- Er1 Rb1 Te3 Zn1 (Cmcm, #63), at 300 kelvin: r²SCAN+rVV10 median velocity of phonons carrying heat along the best-conducting direction 1.2 km/s, median phonon scattering time for heat-carrying modes in the direction of best heat conduction 11 ps
- B1 Co1 Mo1 (Pnma, #62): r²SCAN + spin-orbit coupling (remark: The undoped crystal's own electrons and holes change the coefficient by 10 μV/K or more up to 10²¹ per cm³ at 300 K, up to 10²¹ at 600 K and up to 10²¹ at 900 K, and the second set's often at heavier doping and lower temperature too. Those values hang on the overlap, and on giving electrons and holes the same relaxation time. r2SCAN can close a real gap. HSE06 gives these bands no gap) Seebeck tensor component S_aa at 300 K without doping 2 μV/K, Seebeck tensor component S_aa at 600 K without doping 1 μV/K, Seebeck tensor component S_aa at 900 K without doping -3 μV/K, intrinsic Seebeck coefficient along the b axis at 300 K -3 μV/K, intrinsic Seebeck coefficient along the b axis at 600 K -4 μV/K, intrinsic Seebeck coefficient along the b axis at 900 K -5 μV/K
- Co4 Ga1 (I4/m, #87): DFT (PBEsol) majority-spin plasma energy 4.6 eV, majority-spin density of states at the Fermi level 0.22 per eV per atom, majority-spin electron–phonon coupling constant λ 0.14, electron–phonon transport coupling constant λ_tr for majority-spin carriers 0.16, Drude plasma energy ħω_p in the minority-spin channel 2.3 eV, minority-spin DOS at E_F 1.35 per eV per atom
- half-Heusler ScNiSb (F4̄3m, #216): r2SCAN meta-GGA elastic tensor component C11 218 GPa, elastic tensor component C12 60.6 GPa, elastic tensor component C44 71.5 GPa
- Ag1 Al1 S1 Te1 (I2₁2₁2₁, #24), conduction electrons: HSE06 + spin-orbit coupling Seebeck coefficient at 900 K and a carrier concentration of 1e+18 cm⁻³ -450 μV/K, Seebeck coefficient at 900 K and a carrier concentration of 1e+19 cm⁻³ -257 μV/K, Seebeck coefficient at 900 K and a carrier concentration of 1e+20 cm⁻³ -100 μV/K
- BaGd2O4 (Pnma), at 600 K: r2SCAN meta-GGA v_median of heat carriers along the axis of smallest κ 1.9 km/s, median phonon lifetime (heat-carrying modes, minimum-κ direction) 9.7 ps
- Ti5Ga4 (P63/mcm): r2SCAN meta-GGA (remark: has imaginary modes) wavenumber of the most imaginary phonon mode -45 cm⁻¹, frequency of the highest phonon mode 320 cm⁻¹
- Cu2MgSnTe4 (I-4), at 300 K: r²SCAN+rVV10 frequency ω at which the normalized cumulative κ_L reaches 50% 28 cm⁻¹, frequency ω at which the normalized cumulative κ_L reaches 90% 62 cm⁻¹
- O8 Ru3 Ti1 (Immm, #71): r2SCAN meta-GGA linear thermal expansion coefficient α_a at 300 K 8.2 ppm/K, axial thermal expansivity (1/b)(db/dT) at 300 K 3.7 ppm/K, axial thermal expansivity α_c at 300 K 2.3 ppm/K
- Ga1 O1 (Immm, #71): r2SCAN meta-GGA volume 13 Å³/atom
- Cr2AlC MAX phase (P63/mmc), Al 2p core level, reference: aluminium, in space group 225: r2SCAN meta-GGA binding energy relative to the Fermi level 72.24 eV, XPS binding energy shift -0.46 eV, core-level shift in the initial-state approximation -0.75 eV, core-hole screening contribution to the binding energy shift 0.29 eV
- YAlO2S (P4mm), at 600 K: r2SCAN meta-GGA median mean free path of heat carriers 27 nm, median v_g of heat-carrying phonons 3.7 km/s, median relaxation time of heat-carrying phonons 6.0 ps
- As1 F3 O1 (P1, #1): r²SCAN and r²SCAN+rVV10 (remark: signs depend on the cell's orientation) r11 -2.59 pm/V, r22 1.47 pm/V, r51 -1.09 pm/V, r33 0.95 pm/V, r31 0.82 pm/V, r13 -0.74 pm/V
- Ir1 O8 S2 (C2/m, #12): PBEsol+U (remark: has imaginary modes) high-frequency dielectric constant 3.52, refractive index 1.88, double refraction 0.988, R (below E_g) 0.093, electronic polarisability 19.4 Å³ per formula unit, highest LO frequency of the IR-active modes 1352 cm⁻¹
- Ge1 Li2 S4 Zn1 (Pc, #7): r2SCAN meta-GGA (remark: signs depend on the cell's orientation) purely electronic Pockels coefficient r11 2.13 pm/V, purely electronic Pockels coefficient r21 -1.01 pm/V, purely electronic Pockels coefficient r62 -1.01 pm/V, purely electronic Pockels coefficient r53 -0.82 pm/V, purely electronic Pockels coefficient r31 -0.85 pm/V, purely electronic Pockels coefficient r13 0.11 pm/V
- ordered K₁.₅Na₀.₅ThO₃ (C2/c, #15), at 300 kelvin: r2SCAN meta-GGA phonon frequency below which 50% of the heat is carried for a grain size of 100 nm 51 cm⁻¹, phonon frequency below which 90% of the heat is carried for a grain size of 100 nm 323 cm⁻¹